| formula | symmetry | system | theory | remark | result |
|---|---|---|---|---|---|
| tetragonal In4N2PAs | I-42m | neutral arsenic monovacancy, 32 atoms per supercell | LDA | - | theoretical gap between filled and empty levels 0.000 eV |
| tetragonal PbGeSi14 | P-42m | neutral interstitial copper, 32 atoms per supercell | PBEsol | - | theoretical gap between filled and empty levels 0.000 eV |
| trigonal SnSi5Ge6 | P3m1 | neutral germanium monovacancy (site 5 of 6), 36 atoms per supercell | PBE | - | theoretical gap between filled and empty levels 0.000 eV |
| Ge3Si | P63mc | neutral Ge vacancy (next to 1 Ge and 3 Si), 32-atom cell | PBE | - | theoretical gap between filled and empty levels 0.000 eV |
| trigonal TiHf3S5Se3 | P3m1 | - | PBE+D3(BJ) | - | theoretical gap between filled and empty levels 0.112 eV |
| GeSSe | - | neutral sulfur monovacancy in a sheet, 36 atoms per supercell | SCAN | - | theoretical gap between filled and empty levels 0.000 eV |
| trigonal MoWSeTe3 | P3m1 | neutral molybdenum antisite on the selenium site, 24 atoms per supercell | rev-vdW-DF2 | - | theoretical gap between filled and empty levels 0.000 eV |
| Ge5Si3 | P3m1 | Ga substituting for Ge (site 4 of 5), 1 in 45 | GFN1-xTB (tight binding) | - | theoretical gap between filled and empty levels 0.000 eV |
| trigonal AlGaIn2Sb4 | P3m1 | magnesium-for-indium substitution (site 1 of 2), (0001) biaxial strain ε∥ = -2.4% (ordered-cell indexing), 1 of 8 sublattice sites | PBEsol | - | theoretical gap between filled and empty levels 0.000 eV |
| SnHf2S3Se3 | - | phosphorus-for-selenium substitution (site 3 of 3) in a sheet, substitution level 1/9 | PBE | - | theoretical gap between filled and empty levels 0.000 eV |
| Mg3Zn2HgO6 | C2 | N substituting for O (site 2 of 3), 1 in 18 | HSE06 | - | theoretical gap between filled and empty levels 1.816 eV; net spin moment of the cell 1 μB; largest spin moment on one atom 0.549 μB |
| SnSiGe2 | R3m | - | PBE | - | theoretical gap between filled and empty levels 0.000 eV |
| MgAgAs-type NiLuSb | - | - | PBEsol | - | theoretical gap between filled and empty levels 0.193 eV; theoretical widest gap near the Fermi level 0.206 eV |
| rhombohedral GeBiSbSe4 | R3m | neutral selenium monovacancy (next to 3 Ge and 3 Sb), 28 atoms per supercell | HSE06@PBE | doubtful: the step to a band edge, which was taken from another method's bands, may not hold here | theoretical gap between filled and empty levels 0.000 eV |
| 4H-Ge | - | phosphorus substitutional (site 1 of 2), 12.5% P doping | RPBE | - | theoretical gap between filled and empty levels 0.000 eV |
| half-Heusler RuTaSb | - | neutral ruthenium antisite on the antimony site, 24 atoms per supercell | HSE06 | doubtful: the step to a band edge, which was taken from another method's bands, may not hold here | theoretical gap between filled and empty levels 0.000 eV |
| orthorhombic ordered Ge0.5Si0.5O2 | Pmn21 | nitrogen-for-oxygen substitution (next to 1 Ge and 2 Si), 12.5% N doping | HSE06@PBE | - | theoretical gap between filled and empty levels 2.660 eV; net spin moment of the cell 1 μB; largest spin moment on one atom 0.303 μB |
| In4N3P | P-43m | S substituting for P, 1 in 4 | LAK | - | theoretical gap between filled and empty levels 0.000 eV |
| CsRbSnBr6 | F-43m | - | HSE06@PBE | - | theoretical gap between filled and empty levels 2.296 eV |
| monoclinic SnGe4SeTe4 | Cm | neutral interstitial tin, 30 atoms per supercell | LDA | - | theoretical gap between filled and empty levels 0.057 eV |
| trigonal In6P3SbAs2 | P31m | sulfur-for-phosphorus substitution, substitution level 1/9 | PBEsol | - | theoretical gap between filled and empty levels 0.000 eV |
| monoclinic Al6Sc9C2N13 | Cm | large pair separation | PBEsol | doubtful: the moment doesn't fit the electron count, so bands are partly filled on this k-mesh | theoretical gap between filled and empty levels 0.000 eV; theoretical widest gap near the Fermi level 0.212 eV |
| trigonal Al2NP | P3m1 | germanium-for-nitrogen substitution, substitution level 1/9 | PBEsol+D3(BJ) | - | theoretical gap between filled and empty levels 0.000 eV |
| trigonal ordered In0.25Ga0.75As | P3m1 | - | PBEsol | - | theoretical gap between filled and empty levels 0.000 eV |